With RPBE-D3//r2SCAN+rVV10, we obtain for AlCl3 adsorbed on H-terminated Si(110), with one H on each top Si atom (molecular adsorption, coverage 0.80 nm⁻²) (remark: not checked against measurements; counts from the monomer, though the vapour can be largely dimers) an Ead (negative values indicate attraction to the surface) of -0.62 eV.

With HSE06-D3//r2SCAN+rVV10, we obtain for Cl2 adsorbed on the α-cristobalite SiO2 (101) surface with 2.4 OSiMe3 nm⁻² and 2.4 OH nm⁻² (molecular adsorption, coverage 0.61 nm⁻²) (remark: not checked against measurements; distant slab atoms move, so it may depend on the cell's size; one of several forms of this termination; at best metastable, as a reacted form is lower in r2SCAN+rVV10) an Ead (negative values indicate attraction to the surface) of -0.37 eV.

Calculations on SnMe(NMe2)3 adsorbed on hydroxylated α-Al2O3(0001), with 15.3 bridging OH per nm² (molecular adsorption, coverage 0.73 nm⁻²) with rev-vdW-DF2//r2SCAN+rVV10 (remark: not checked against measurements) yield an Ead (negative values indicate attraction to the surface) of -1.01 eV.

With r2SCAN+rVV10, we obtain for SF6 adsorbed on chlorinated monoclinic HfO2(-111), with 2.3 terminal Cl and 6.9 bridging Cl per nm² (coverage 0.76 per nm², intact) (remark: not checked against measurements) an Ead (negative values indicate attraction to the surface) of -0.27 eV.

Calculations on Si2H6* on Br-precovered Mo(110), 3.6 Br nm⁻² (supercell area of 1.12 nm²) with rev-vdW-DF2 (remark: this method missed its lab check on clean surfaces; it may split as it lands) yield an adsorption energy, with more negative values meaning stronger binding of -1.97 eV.

Calculations on CH3NH2 adsorbed on Ru/Si-terminated CsCl-type RuSi(110) with rev-vdW-DF2 (remark: this method missed its lab check) yield an adsorption energy, with more negative values meaning stronger binding of -1.17 eV and an energy of formation from CH4(g), NH3(g) and H2(g) of -0.13 eV.

Calculations on 3-hexyne adsorbed on Ru(0001), with a full layer of H in fcc hollows (molecular adsorption, coverage 0.99 nm⁻²) with rev-vdW-DF2 (remark: not checked against measurements; at best metastable, as a reacted form is lower in r2SCAN+rVV10; a bond of the surface opens) yield an Ead (negative values indicate attraction to the surface) of -1.27 eV.

Calculations on AlCl3 adsorbed on fluorinated rutile TiO2(110), with 5.2 terminal F and 5.2 bridging F per nm² (coverage 0.87 per nm², intact) with r2SCAN+rVV10 (remark: not checked against measurements; the gap nearly closes, so it's sensitive to the cell and method; depends on the slab's thickness; counts from the monomer, though the vapour can be largely dimers; the surface is metastable, as it has a lower form) yield an Ead (negative values indicate attraction to the surface) of -1.13 eV.

With ωB97M-V//r2SCAN+rVV10, we obtain for dicobalt hexacarbonyl tert-butylacetylene adsorbed on β-Si3N4(0001) with 6.0 F and 6.0 NH per nm² (molecular adsorption, coverage 0.67 nm⁻²) (remark: not checked against measurements) an Ead (negative values indicate attraction to the surface) of -0.95 eV.

Calculations on SiH4* on Si-precovered Ir(111), 7.8 Si nm⁻² (supercell area of 1.03 nm²) with RPBE//rev-vdW-DF2 (remark: the same calculation in rev-vdW-DF2 missed its lab check on clean surfaces) yield an adsorption energy, with more negative values meaning stronger binding of 0.14 eV.

With RPBE//rev-vdW-DF2, we obtain for Al(N(CH3)2)2F adsorbed on Al-terminated Al3Ta(110) (remark: the same calculation in rev-vdW-DF2 missed its lab check) an adsorption energy, with more negative values meaning stronger binding of -1.66 eV and a formation energy relative to Al(s), CH4(g), NH3(g), HF(g) and H2(g) of 1.32 eV.

Calculations on tBuNH2 adsorbed on TiN(111), with a full layer of NH in the places of the next N (coverage 1.08 per nm², intact) with rev-vdW-DF2 (remark: not checked against measurements; an idealized termination) yield an Ead (negative values indicate attraction to the surface) of -0.40 eV.